DFT results

Formula  Symmetry  Case  experiment  Method  Formation energy [eV/atom]
TaNbCN  R3̄m  R3̄m ordered phase, 12% dissimilar pairs  -  PET-MAD-S 1.6 (machine-learned potential)  -0.97
ZnO (zinc oxide)  P4₂/mnm  -  ZnO (wurtzite, P63mc): formation enthalpy -83.2 kcal/mol  PBE+D3(BJ)  -1.39